## ZnGeF6 (P-31c), at 600 K
r²SCAN results
lattice thermal conductivity κ<sub>L</sub> of an individual 100 nm crystallite along the a axis: 2.0 W/m-K
κ<sub>L</sub> along b in a single 100 nm grain: 2.0 W/m-K
intragrain lattice thermal conductivity along c for a grain size of 100 nm: 2.8 W/m-K

## orthorhombic MgPd<sub>2</sub>PtO<sub>6</sub> (No. 65), at T = 600 K
r²SCAN results
lattice thermal conductivity κ<sub>L</sub> of an individual 100 nm crystallite along the a axis: 6.5 W/m-K
κ<sub>L</sub> along b in a single 100 nm grain: 6.1 W/m-K
intragrain lattice thermal conductivity along c for a grain size of 100 nm: 8.1 W/m-K